DFT results

Crystal & System & Functional & Remark & Result \\
\hline
a 5-atom Mn cluster on bare TaC(100) & lowest heaped or upright form & r2SCAN+rVV10 & - & closest Mn···Mn contact within the cluster 2.62 Å; d$_{min}$ to surface C 1.97 Å; total Bader charge of the cluster 1.14 e; net spin magnetisation of the cluster by Hirshfeld partitioning 4.9 Bohr magnetons; adhesion energy relative to the free cluster frozen in its supported geometry (positive = bound) 9.26 eV \\
2-atom manganese cluster supported on monolayer SnS$_{2}$ in the 1T phase & most stable isomer identified, with any surface reaction & r2SCAN+rVV10 & an atom lies within the surface; it reacts with the surface, and a lower structure may well be missing & closest Mn···Mn contact within the cluster 2.63 Å; d$_{min}$ to surface S 2.26 Å; total Bader charge of the cluster 1.91 e; net spin magnetisation of the cluster by Hirshfeld partitioning 1.4 Bohr magnetons; adhesion energy relative to the free cluster frozen in its supported geometry (positive = bound) 6.14 eV \\